DFT results

- Mg-for-Ti substitution at the (113) twin boundary of C54-TiSi2, 1.4 solute atoms per nm², with a the shortest axis and c the longest: DFT (r2SCAN) (remark: not checked against measurements) segregation energy relative to the equivalent site in bulk TiSi2 (negative if bound), most stable site -1.37 eV